Calculated properties

According to HSE06, trigonal AlGaAsSb (space group P3m1) (+2% biaxial strain in the (0001) plane, other dimensions held) has a theoretical smallest valence-to-conduction band gap at the same k-point of 0.896 eV.